{"compound": "zinc-blende AlAs", "system": "diffusion of the Sb_As-V_As complex, q = -1", "method": "DFT-r2SCAN", "migration barrier for 3D percolation [eV]": 2.71, "maximum E_saddle among steps that move the dopant [eV]": 2.33}